Formula; Space group; Case; Method; min. optical phonon freq. at Γ (imag. as negative) [1/cm]
NbPt; Amm2; -; PBEsol; 77.73
BaSrCo2Ga2Sn4; Amm2; keeping the BaSrPt2Ga2Sn4 lattice; r²SCAN; 34.48
CaRhSiN; P4/nmm; -; PET-OMAD-S (machine-learned potential); 108.0
WPt3; I4/mmm; pressurized to 5 GPa; EAM (force field); 94.92
Cu4AgAl5; P4/mmm; -; PBEsol; 30.84
AgAl2O3Br; Cm; -; r²SCAN; 37.20
ReMoSSe3; P3m1; -; rVV10; 24.60
InBiS3; Cmc21; -; r²SCAN+D3(BJ); 19.68